Cu2O(100) with 5.6 bridging OH per nm² (a model of copper's native oxide) versus amorphous Si3N4 with 4.3 NH2 and 4.3 NH per nm², initial uptake of MoF6 with no inhibitor, precursor at 10 Pa
functional: transition-state theory on rev-vdW-DF2//r²SCAN+rVV10 (no better than guessing on published processes)
remark: this method missed its lab check on sticking probabilities; first steps on ideal surfaces, not a film's selectivity; one patch of a glass that a learned potential made; the slab has a lower form; this approach missed its lab check on selectivity
log10 of the uptake rate on oxidised Cu over that on Si3N4 (250 °C): 2.2
log10 of the uptake rate on oxidised Cu over that on Si3N4 (400 °C): 2.7
log10 of the uptake rate on oxidised Cu over that on Si3N4 (550 °C): 2.8